Calculated properties

At the HSE06 level, the Nb-H pair (Nb_Hf–H_i) in monoclinic HfO2 (charge +1, spin 1/2, about C1 symmetry, nucleus: O with 1 Nb at 2.09 Å and 3 Hf at 2.15 to 2.25 Å, 2.09 Å from the atom with the most spin) shows an isotropic ¹⁷O hyperfine coupling a of -0.53 MHz, an axial ¹⁷O hyperfine coupling b (A∥ = a + 2b) of -6.47 MHz, a quadrupole coupling eQVzz/h of ¹⁷O of -1.27 MHz, a field-gradient asymmetry η of 0.80, a net spin on the atom (in its Voronoi cell) of 0.048 electrons and a net p spin on the atom (in its PAW sphere) of 0.018 electrons. At the r2SCAN on HSE06 geometries level, Bi on Al's site in alpha-Al2O3 (charge -1, spin 1/2, about C3 symmetry, nucleus: O with 3 Al at 1.81 to 1.91 Å and 1 Bi at 2.14 Å, 2.14 Å from the atom with the most spin, mean of 3 alike) (remark: in a test radical the isotropic part was over 25% off the all-electron value) shows an isotropic ¹⁷O hyperfine coupling a of -0.95 MHz and an axial ¹⁷O hyperfine coupling b (A∥ = a + 2b) of -3.75 MHz.